Compound; Case; Functional; Remark; Result
4H-SiC; Ga_i migration, path: the lowest for long-range travel within one plane, charge +1; HSE06; not checked against measurements; activation barrier for hopping 1.83 eV
amorphous oxide with a metal composition of In:Ga:Zn = 1:3:6; O atom (neighbours Ga at 1.83 Å (which has 4 O), Zn at 1.89 Å (4 O), Zn at 1.95 Å (4 O)), quenched sample no. 2, free of defects; HSE06 ΔSCF on r²SCAN geometries; "not checked against measurements; a learned potential made the glass"; O 1s core-level binding energy shift relative to the O average in the defect-free film -0.22 eV